regular Hf atom (as a self-trapping site) near the interface of La-doped HfO2/SiO2 on Si(001), amorphous HfO<sub>2</sub> side of the first SiO<sub>2</sub>/HfO<sub>2</sub> boundary, interface 2, depth 3.9 Å, site coordinated to 5 O / r2SCAN meta-GGA (remark: one site in one model; shallow levels aren't counted) / Fermi-level-independent charge state within the band gap of Si 0.00 e
B on Si's site near the interface of SiO2 on Si(001) (model 3), 4-coordinated site (all O) in amorphous SiO<sub>2</sub>, 1.5 Å away from interface 2 / TASK (remark: one site in one model; shallow levels aren't counted) / Fermi-level-independent charge state within the band gap of Si -1 e
N-site dangling bond with two Si back-bonds occupied by Se instead of N, near the Si<sub>2</sub>N<sub>2</sub>O/Si(001) interface, 0.4 Å into the a-Si<sub>2</sub>N<sub>2</sub>O from interface 1 / r2SCAN meta-GGA (remark: one site in one model; shallow levels aren't counted) / Fermi-level-independent charge state within the band gap of Si 0.00 e
V_N + 2H defect close to the Si<sub>3</sub>N<sub>4</sub>/Si(001) interface, 2.1 Å into the a-Si<sub>3</sub>N<sub>4</sub> from interface 1 / r2SCAN meta-GGA (remark: one site in one model; shallow levels aren't counted; includes a wider rearrangement of the stack; the defect moves or rebonds away from this site) / Fermi-level-independent charge state within the band gap of Si -1 e